Pt2Ni2GeSi3 in Pm / PET-OMat-S (machine-learned potential) / lowest optical phonon at the zone centre (negative if imaginary): 82.78 cm⁻¹
Ti2Ag in I4/mmm / EAM (force field) / lowest optical phonon at the zone centre (negative if imaginary): 111.7 cm⁻¹
InGa2AlP4 in Amm2, ε_biax = -2% in the (100) plane / PBEsol / lowest optical phonon at the zone centre (negative if imaginary): 56.70 cm⁻¹
Al3As2Sb in P3m1 / PET-MAD-S 1.6 (machine-learned potential) / lowest optical phonon at the zone centre (negative if imaginary): 55.66 cm⁻¹
Pb6S5Se in P-6m2 / PET-MAD-S 1.6 (machine-learned potential) / lowest optical phonon at the zone centre (negative if imaginary): 21.86 cm⁻¹
CdHg2Zn2Te5 in Imm2 / PBEsol / lowest optical phonon at the zone centre (negative if imaginary): 17.96 cm⁻¹
NiSi in Pmmn, ε_biax = -0.75% in the (001) plane / PBE / lowest optical phonon at the zone centre (negative if imaginary): 177.1 cm⁻¹
NbP in I4_1md / PBEsol / lowest optical phonon at the zone centre (negative if imaginary): 185.4 cm⁻¹